Calculated properties

Q: What does r2SCAN give for the rhombohedral CoPtNi$_5$(11$\bar{2}$0) surface [R3m, rhombohedral] (3.8 Å film)?
A: The net spin moment is 0.94 μB per atom.

Task: estimate the HISS result for the cubic LaAgZn$_2$(110) surface [Fm$\bar{3}$m, cubic] (12.1 Å film).
Answer: mean density of states in a window of roughly ±0.2 eV centred on E$_F$ 0.406 states/eV per atom